At the r2SCAN meta-GGA level, substitutional Cu on the Au site in Zn₃AuBa₂ (space group Fmmm) (1 in every 4 substituted) shows an electronic density of states near the Fermi level (within about 0.4 eV) of 0.710 states/eV per atom.
According to optPBE-vdW, Pt₂KCsO₄ (space group Amm2) (remark: doubtful: it includes the strain energy of another functional's geometry) has a formation energy from the elements of -1.08 eV/atom.
According to r2SCAN meta-GGA, the (010) surface of Hf2Ti3Ge4 (space group P21/c) (3.4 Å film) has an average nearest-neighbor distance of 2.600 angstrom, a slab thickness d between the centres of the outermost atoms of 2.266 angstrom and a shortest interatomic contact of 2.561 angstrom.
According to DFT (PBEsol), the (112̄0) surface of Cu₂AgCo₃ (space group P3m1) (film thickness 7.7 Å) has an electronic density of states near the Fermi level (within about 0.2 eV) of 0.853 states/eV per atom, a spin polarisation in the vicinity of the Fermi level of -56.09 % and a maximum local spin moment of 1.878 Bohr magnetons.